DFT results

At the LAK on r²SCAN geometries level, a Ga atom (bonded to 4 O; 2.32 Å from the defect) at interstitial H (charge -1; as a hydroxyl; nearest metals Zn at 2.3 Å, Ga at 2.3 Å, In at 2.6 Å, In at 2.8 Å and In at 2.8 Å) in amorphous InGaZnO4 with a low mass density of 4.75 g cm⁻³ (remark: such values missed their lab check; a learned potential made the glass; it may ionize in a larger cell; metals trap two of the electrons, and in HSE06 such forms are almost never as stable as charge +1; includes a lasting rearrangement of the glass) shows a ⁷¹Ga quadrupolar coupling constant C_Q of 12.6 MHz.

At the r²SCAN with semicore states level, a Ga atom (bonded to 4 O at 1.83 to 1.85 Å) in amorphous In-Ga-Zn oxide (In:Ga:Zn = 1:3:2) (defect-free, quenched sample 3) (remark: such values missed their lab check; a learned potential made the glass) shows a ⁷¹Ga quadrupolar coupling constant C_Q of 17.3 MHz.